Simulation summary

TlCu4Mg7Al4Se16 in P2 by DFT-r2SCAN => net moment 0.00 μB/atom
SrLa7Zr6N14 in R-3, compare: mixture by LDA against the same mixture relaxed again => energy in LDA above the mixture of its competing phases 25 meV per atom
WMoO6 in P21/c by r²SCAN+U => energy of formation -2.05 eV/atom
LuHfCuAl3 in R3m by DFT-r2SCAN => density 7.99 g/cm³, energy above competing phases 44 meV/atom, cohesive energy 4.69 eV/atom, states at Fermi level 0.60 per eV per atom
chalcopyrite ZnSiN2 (101) surface by DFT-r2SCAN (remark: may be polar) => surface energy 2.87 J/m2
Na3Ge3SbSi2O14 in P321 by DFT-r2SCAN => bulk modulus 78 GPa
Ti7MoN8 in Fm-3m by DFT-r2SCAN => bulk modulus 305 GPa
Cu3HgTi24Se48I in Pm by r²SCAN+rVV10 => energy of formation -1.20 eV/atom
In4Se5S in Imm2 by DFT-r2SCAN => energy of formation -0.69 eV/atom
Cd2SnS4 in I-4 by HSE06+D3 => net moment 0.00 μB/atom
Ba4Al6O12(O2) in Cmc21 by DD-r²SCANH with spin-orbit coupling => calculated band gap 5.14 eV
CaCu2TiO4 in C2/c by DFT-HSE06 => calculated least direct gap 3.10 eV, density 4.45 g/cm³, energy above competing phases 43 meV/atom
Mg2ZnTe3 in Cc by DFT-HSE06 => calculated least direct gap 2.93 eV, calculated band gap with spin-orbit coupling 2.64 eV
InVF3 in Pm-3m, (100) surface, against: Si by HSE06, as a correction to r²SCAN+rVV10 (remark: from the mean of two faces 0.7 eV apart) => ionisation energy by HSE06 4.07 eV, electron affinity by HSE06 1.83 eV
Ru8Al3Ge4Si3 in P4/nmm by DFT-r2SCAN => net moment 0.00 μB/atom
alpha-Cu3V2O8 (001) surface by r²SCAN+U => ionization energy 7.24 eV
CuMg2InTe4 in I-4 by derived from HSE06, and from the study of doping limits (r²SCAN+rVV10, against HSE06's band edges) => span between the two doping limits 0.72 eV
Nb8B8O31S in Cm by r²SCANh => net moment 0.00 μB/atom
LiBaSr2CuSc2O5Te2 in I-4m2 by G0W0@r²SCAN, before the exciton => calculated band gap by G0W0, before the exciton 3.30 eV
Ni4Cu4GaAl7 in P4mm by DFT-r2SCAN => calculated band gap 0.00 eV
Rb2PdSi5S12 in P4/n by DFT-HSE06 => calculated least direct gap 2.70 eV
cubic Lu2Ge2O7 (211) surface, against: GaAs by HSE06, as a correction to r²SCAN (remark: a learned potential puts a cut that couldn't be used 0.41 J/m² lower) => ionisation energy by HSE06 7.85 eV, electron affinity by HSE06 2.66 eV
Ba2Zr2CdAl7 in P-3m1 by DFT-r2SCAN => calculated band gap 0.00 eV
Mo16Ga5Al7B16 in Cmm2 by DFT-r2SCAN => volume 11.3 Å³/atom
In3GaN4 in Pmn21 by DFT-r2SCAN => density 6.76 g/cm³, energy above competing phases 15 meV/atom, cohesive energy 3.86 eV/atom
NaTaWS4 in Pmmn by DFT-HSE06 => calculated band gap 1.64 eV
Sc2Ni2Cu5 in C2/m by DFT-PBEsol => net moment 0.00 μB/atom
Cs2KLuH6 in Fm-3m by DFT-HSE06 => calculated band gap 4.08 eV
ZrIrGa2 (010) surface in Cmcm by DFT-r2SCAN => surface energy 1.50 J/m2
WNi6Sb in P21/m by DFT-r2SCAN => bulk modulus 214 GPa
Ta2O5 in C2/m by DFT-r2SCAN => mean surface energy of the equilibrium shape 0.80 J/m², share of the equilibrium shape on its main form of face 45 %, flatness of the equilibrium shape 2.14, elongation of the equilibrium shape 1.33, sphericity of the equilibrium shape 0.77, formation energy of a 5 nm particle -2.948 eV per atom
B2C17N5 in Cm by r²SCAN+rVV10 => exfoliation energy 78.7 meV/Å², exfoliation energy without the dispersion term 58.9 meV/Å²